Computed values

## KMnScS3 in No. 63
r2SCAN results
largest on-site spin moment (sphere-integrated): 3.89 μB

## Ta3MnB7 in No. 63
r2SCAN results
ε_2 at 3 eV excluding the intraband (Drude) term: 14
ε_2 at 5 eV excluding the intraband (Drude) term: 9.3

## LuBiCd2O6 in No. 148
r2SCAN results
5d-projected electron count per Lu site in the occupied bands: 1.3
barycentre of the filled part of the Lu 5d band referenced to the valence band edge E_v: -2.59 eV
4f-projected electron count per Lu site in the occupied bands: 14
barycentre of the filled part of the Lu 4f band referenced to the valence band edge E_v: -1.44 eV
6s-projected electron count per Bi site in the occupied bands: 1.0
barycentre of the filled part of the Bi 6s band referenced to the valence band edge E_v: -8.56 eV

## Ba3InN in No. 12
r2SCAN+rVV10 results
C11: 34.1 GPa
C12: 17.7 GPa
C13: 4.4 GPa
C22: 38.9 GPa
C23: 6.5 GPa
C33: 65.7 GPa

## Sc6InAs2Te3 in No. 12
r2SCAN results
DOS at the Fermi level: 0.40 per eV per atom

## SrRuZn2Ga in P4/mmm
r2SCAN results
bulk modulus B: 77 GPa

## Hf2ZrNi2Pd2P4 in No. 6
r2SCAN results
4d-projected electron count per Pd site in the occupied bands: 9.2
occupied Pd 4d band center relative to the Fermi level: -4.02 eV
3p-projected electron count per P site in the occupied bands: 3.8
occupied P 3p band center relative to the Fermi level: -4.66 eV

## C14H14MnN10 in No. 2
r2SCAN+rVV10 results
energy above the convex hull: 278 meV/atom
atomization energy per atom: 4.87 eV/atom
density ρ: 1.65 g/cm^3

## CH3NdO7S in No. 76
HSE06 results
remark: 4f levels left out
calculated minimum vertical gap between the valence and conduction bands: 6.45 eV

## LaY2Cu2 in No. 127
r2SCAN results
worst-axis resistivity scaling figure of merit ρ_0 × λ: 13.5 ×10⁻¹⁶ Ω m²

## Bi5Sb3 in No. 8
r2SCAN+rVV10 results
⟨q_Bader⟩(Bi): 0.14 e
⟨q_Bader⟩(Sb): -0.23 e

## Mg3Ni8Sn in No. 160
r2SCAN results
ε_2 at 0.5 eV excluding the intraband (Drude) term: 115
ε_2 at 0.75 eV excluding the intraband (Drude) term: 51
ε_2 at 1 eV excluding the intraband (Drude) term: 41
ε_2 at 1.25 eV excluding the intraband (Drude) term: 28
ε_2 at 1.5 eV excluding the intraband (Drude) term: 25
ε_2 at 2 eV excluding the intraband (Drude) term: 16

## Ba2MgS2Cl2 in No. 139
r2SCAN+rVV10 results
formation energy from the elements: -2.42 eV/atom

## LuNbOs2 in No. 123
r2SCAN results
5d-projected electron count per Os site in the occupied bands: 7.0
occupied Os 5d band center relative to the Fermi level: -3.04 eV

## Cu8Al2Si in No. 12
r2SCAN results
ε_2 at 0.5 eV excluding the intraband (Drude) term: 95
ε_2 at 0.75 eV excluding the intraband (Drude) term: 43
ε_2 at 1 eV excluding the intraband (Drude) term: 19
ε_2 at 1.25 eV excluding the intraband (Drude) term: 13
ε_2 at 1.5 eV excluding the intraband (Drude) term: 11
ε_2 at 2 eV excluding the intraband (Drude) term: 12

## MgAu4Ge in No. 15
HSE06 results
calculated band gap: 0.00 eV